{"formula": "Al2 Ge1 Li2 Te6", "sg": "C2", "xc": "r2SCAN+rVV10", "E_form [eV atom⁻¹]": -0.6}
{"formula": "Bi8 Ga14 O36 Ru1 Ti1", "sg": "P1", "xc": "r2SCANh", "E_form [eV atom⁻¹]": -1.8}
{"formula": "Ti25Mo5N29", "sg": "P4/m", "xc": "PBEsol", "E_form [eV atom⁻¹]": -1.7}
{"formula": "H2 In1 Ru1 Th1", "sg": "P63/mmc", "xc": "PBEsol", "E_form [eV atom⁻¹]": -0.4}